First-principles data

Compound, System, Functional, Remark, "Trap energy ET − EV for the +3/+2 transition, with respect to the GaN valence band [eV]"
C on Ga's site with added H near the interface of Al2O3 on GaN(0001), "3.3 Å inside GaN from interface 1, Al2O3/GaN on the (0001) Ga face", HSE06 hybrid DFT, one site in one model; a metastable level; the passivant doesn't stay bonded at the defect; includes a wider rearrangement of the stack; this method missed its lab check, 0.00